Computed values

According to PET-OMat-S (machine-learned potential), TaMoRu4Rh2 [P4/mmm] has a bulk modulus K of 271 GPa.